crystal  space group  method  remark  net magnetization [μB/atom]
Pd2Cu2Zn3Sn  R-3m  DFT-PBEsol  -  0.00
sodium vanadium molybdenum oxide NaVMoO6  No. 1  DFT-r2SCAN  -  0.00
NbWO5(ClO2)  No. 1  r²SCAN+rVV10  -  0.00
ordered ZrSe1.5S0.5  No. 6  HSE06+D3  -  0.00
rubidium calcium indium chloride Rb6Ca5In4Cl20  No. 1  r²SCAN+rVV10  -  0.00
PdAsP  No. 198  DFT-r2SCAN  -  0.00
Ca2Au3 intermetallic  No. 139  DFT-r2SCAN  -  0.00
Lu5YCu4 intermetallic  No. 123  DFT-r2SCAN  the magnetic order is undecided  0.00